DFT results

rhombohedral ZnInGaO4 in R3m, Co at an interstitial site
functional: r2SCAN
distance from the Co atom to its nearest neighbour, O (charge +2): 2.03 Å
distance from the Co atom to its nearest neighbour, O (charge +1): 2.10 Å